{"formula": "a-SiO₂ slab with 4.1 surface OH per nm²", "case": "ethanethiol adsorbed, 1.45 nm² surface unit cell", "xc": "r²SCAN+rVV10", "remark": "one patch of a glass that a learned potential made; the slab has a lower form", "closest S···H contact, S of the molecule to H of the surface [angstrom]": 2.38, "total Bader charge of the adsorbed molecule [e]": 0.07}
{"formula": "the product complex of the gas-phase ligand exchange MoO2F2 + Al(CH3)3 → MoO2(CH3)F + Al(CH3)2F", "case": "singlet", "xc": "ωB97M-V//ωB97X-D3(BJ)", "remark": "not checked against measurements", "H − H(separated reactants) at 298 K [kJ/mol]": -188.6}
{"formula": "reaction Mo(PF3)6(g) + 9 H2(g) + 6 NH3(g) → Mo(s) + 3 N2(g) + 6 PH3(g) + 18 HF(g)", "xc": "RPBE//rev-vdW-DF2", "remark": "this method missed its lab check, putting depositions too far uphill", "electronic energy change of the reaction, ΔE [eV]": 12.76, "free energy change of the reaction at 200 °C, 1 bar of each gas [eV]": 3.28, "free energy change of the reaction at 300 °C, 1 bar of each gas [eV]": 1.45, "free energy change of the reaction at 400 °C, 1 bar of each gas [eV]": -0.36}
{"formula": "clean Cu(111) surface", "case": "surface Cu atom (bonded to 9 Cu, and to S of the adsorbate; 0.1 Å above the adsorbate-free surface's top heavy atom) beside intact adsorbed thiophene, coverage 1.14 × 10¹⁴ cm⁻²", "xc": "RPBE ΔSCF on r²SCAN+rVV10 geometries", "remark": "its lab check passed, but had no case like this", "binding energy Eb of the copper 2p3/2 level with respect to the Fermi energy after calibration to one experimental line [eV]": 932.84, "Cu 2p3/2 binding energy shift relative to the substrate peak [eV]": 0.03}
{"formula": "amorphous mixed oxide of indium, gallium and zinc in the atomic proportions 5:1:6", "case": "Ga atom (bonded to 5 O; 3.08 Å from the defect) at interstitial H (charge -1; as H on metal; nearest metals Zn at 1.6 Å, In at 2.0 Å, Zn at 3.0 Å, Ga at 3.1 Å and Zn at 3.2 Å)", "xc": "LAK on r²SCAN geometries", "remark": "such values missed their lab check; a learned potential made the glass; usually not the lowest form at this charge; the sign means little, as η is near 1", "C_Q(⁷¹Ga) [MHz]": -14.2}
{"formula": "gas-phase ion-pair formation e⁻ + SiH3(nPr) → SiH3⁻ + nPr⁺ (rearranged) + e⁻", "xc": "r²SCAN-D4//ωB97X-D3(BJ)", "remark": "not checked against measurements", "thermochemical threshold Eth(0 K) [eV]": 9.24}
{"formula": "aqueous cleavage of the Si-O bond of Si(CH3)-O at a corner of the cage Si4O6, whose other corners bear H (a cluster model of a low-k organosilicate) by OH⁻", "case": "extra explicit waters: 3, etchant: 1 M, mechanism: associative", "xc": "LC-ωPBE-D3(BJ)/SMD//B3LYP-D4", "remark": "this method missed its lab check", "maximum Gibbs energy rise from the reactants or any minimum to a later transition state at 25 °C [kJ/mol]": 57.4, "log10(k_Eyring/s⁻¹) per bond at 25 °C with 1 mol/L etchant": 2.7}
{"formula": "an N dangling bond (backed by three Ga) near the interface of Al2O3 on GaN(0001)", "case": "1.1 Å into the GaN from interface 2, the N face, (000-1), of GaN against Al2O3, total charge 0, reaction: among the atoms of N• + H2, a step that breaks N-H and forms N-H", "xc": "r²SCAN", "remark": "one path at one site in one model; a more direct path may be much lower; only H's modes are counted; not checked against measurements", "ZPE correction to the forward barrier (H) [eV]": 0.000, "ΔZPE of the forward barrier for D [eV]": 0.000, "ZPE(transition state) − ZPE(final state) for hydrogen [eV]": 0.000, "change in reverse barrier height due to zero-point energy, D case [eV]": 0.000, "zero-point energy contribution to ΔE of reaction, with hydrogen [eV]": 0.000, "zero-point energy contribution to ΔE of reaction, with deuterium [eV]": 0.000}
{"formula": "F-terminated Si(110) (one F per surface Si atom)", "case": "etch step (*Si)SiF3 + *Si-F → *Si-*Si + SiF4(g) (SiF4 leaving, with a neighbour's F; once the site has reacted with 2 F2), 1.25 nm² supercell", "xc": "HSE06-D3(BJ)//r²SCAN+rVV10", "remark": "its k-points omit Γ, so the gap may be too wide; may include the relief of strain in an etched pit", "calculated thin-slab E_gap incl. surface states after reaction and desorption of any volatile product [eV]": 2.33, "top of the slab's occupied states relative to vacuum at the end of the step, with any evolved gas removed [eV]": -7.32, "E_LUMO of the reacted slab (E_vac = 0, any gas product removed) [eV]": -5.00}
{"formula": "zincblende aluminum arsenide", "case": "As vacancy, charge +1, atom: As with 4 Al at 2.45 to 2.49 Å, 4.0 Å from the defect", "xc": "r²SCAN ΔSCF", "remark": "such values missed their lab check", "change in arsenic 3d binding energy from its perfect-crystal value [eV]": 0.32, "initial-state As 3d binding-energy shift with respect to the pristine crystal [eV]": 0.39, "final-state contribution to the As 3d core-level shift relative to the perfect crystal [eV]": -0.07}
{"formula": "first intermediate in the aqueous cleavage of the Si-O bond of SiF-O at a corner of the cage Si4O6, whose other corners bear H (a cluster model of SiO2) by HF2⁻", "case": "3 further explicit waters, etchant at 1 mol/L, associative path; at this point: adduct", "xc": "ωB97M-V/SMD//B3LYP-D4", "WBI(Si–O_leaving)": 0.51, "IAO partial charge of the central Si [e]": 1.96, "net atomic charge of the leaving O from IAO population analysis [e]": -1.02}
{"formula": "gas-phase reaction SiH3(CF3) → SiH2 + CHF3", "xc": "transition-state theory on PBE0-D3(BJ)", "remark": "not checked against measurements", "log10 of the HPL rate constant k∞ in s⁻¹ at 200 °C": -18.4, "log10 of the HPL rate constant k∞ in s⁻¹ at 300 °C": -12.8, "log10 of the HPL rate constant k∞ in s⁻¹ at 400 °C": -8.9}